- indium telluride (In7Te10) (R32): r²SCAN hole mass (harmonic mean over directions) 3.054 m_e
- Ba2ZrO2Se2 (I4/mmm): mBJ hole mass (harmonic mean over directions) 0.538 m_e